Within GGA-PBE, PdIrCo₃ intermetallic [P2/m] (remark: doubtful: it includes the strain energy of another functional's geometry) is found to have a mixing energy relative to Ir₂Co₃ and Pd₂Co₃ in the R3̄m structure of 27.97 meV per atom.